Computed values

DFT (r2SCAN) run on β-B2O3 (space group Cmc21) finished: K/G = 1.02, longitudinal wave velocity = 11.4 km/s, transverse wave speed c_T = 7.42 km/s, Debye sound velocity v_D = 8.13 km/s, T_Debye = 1240 K, lower limit of lattice thermal conductivity = 3.8 W/m·K [experiment: B2O3 (amorphous): longitudinal speed of sound 3315 m/s, Debye temperature 259 K (from elastic constants, sound velocities); B2O3 (amorphous, glass): transverse speed of sound 1.933 km/s (ultrasonic)]
DFT (r2SCAN) run on TaNb₁₂Sb₃ (space group Pmmm) finished: ε″ (interband, 0.5 eV) = 110, ε″ (interband, 0.75 eV) = 79, ε″ (interband, 1 eV) = 59, ε″ (interband, 1.25 eV) = 48, ε″ (interband, 1.5 eV) = 40, ε″ (interband, 2 eV) = 27
r2SCAN+U run on Fe4OF7 (space group P21) finished: largest magnetic moment from the spin density integrated over an atomic sphere = 3.81 μ_B, average spin splitting in the highest 1 eV of occupied states = 0.001 eV, splitting between spin-up and spin-down bands averaged over the bottom 1 eV of empty states = 0.003 eV, relative energy of the lowest-lying non-altermagnetic spin structure (lowest altermagnet taken as zero) = 0.9 meV per magnetic atom
DFT (r2SCAN) run on orthorhombic Gd₂TiO₅ finished: effective hole mass parallel to b = 1.7 m_0, hole eff. mass (c direction) = 2.0 m_0
DFT (r2SCAN) run on magnesium thiogallate (space group P4̄2m) finished: K_0 = 51 GPa
r2SCAN+rVV10 run on C₁₉H₁₄BrNO₅ (space group P2₁) finished: cell volume per atom = 10.2 A^3/atom
DFT (r2SCAN) run on Y₃AgAl₃Ge₂ (space group P6̄2m) finished: absolute value of the nuclear quadrupole coupling constant of aluminum = 3.35 MHz, highest Al NQR frequency = 0.930 MHz, electric field gradient V_zz at Ge = -9.81 ×10²¹ V/m², (V_xx − V_yy)/V_zz at the Ge site = 0.00, absolute value of the nuclear quadrupole coupling constant of germanium = 46.5 MHz, highest Ge NQR frequency = 7.75 MHz
DFT (r2SCAN) run on Sr3In7Ga2 (space group Cmmm) finished: shortest In–Ga bond length = 2.68 Å, shortest Sr–In bond length = 3.35 Å, shortest Sr–Ga bond length = 3.60 Å
DFT (r2SCAN) run on YPdAl₆ (space group P4/mmm) finished: E_f = -0.47 eV/atom
DFT (r2SCAN) run on Fe5Pt4 (space group I4/mmm) finished: K_0 = 207 GPa
DFT (r2SCAN) run on HfZr3As2P2 (space group P3m1) finished: shortest Hf–P bond length = 2.57 Å, shortest Zr–P bond length = 2.59 Å, shortest Hf–As bond length = 2.76 Å, shortest Zr–As bond length = 2.79 Å
r2SCAN+rVV10 run on Sr₂PdPt₃Bi₄ (space group P4̄m2) finished: shortest Pt–Bi bond length = 2.69 Å, shortest Pd–Bi bond length = 2.76 Å, shortest Sr–Pd bond length = 3.50 Å
r2SCAN+U run on BaNiCo3O8 (space group R-3m) finished: magnetic polarization J = 0.066 T
DFT (r2SCAN) run on Mn₂VGe (space group Fm3̄m) finished: unscreened Drude ħω_p = 2.78 eV, lowest volume plasmon energy E_p = 17.75 eV, solar absorptance α_s (opaque) = 48 %, T_lum (film thickness 10 nm) = 19 %, mean interband ε″ (800–2500 nm) = 18
DFT (r2SCAN) run on ScNb₂Ga₂ (space group P4/mbm) finished: density of states at the Fermi energy = 0.66 per eV per atom
DFT (r2SCAN) run on Fr₃(SO₄)₂ (space group C2/m) finished: cell volume per atom = 21.0 A^3/atom